Computed values

At the TASK level, ordered Mg₀.₅Hg₀.₅S [R3̄m, no. 166] shows a hole mass (harmonic mean over directions) of 1.135 m_e.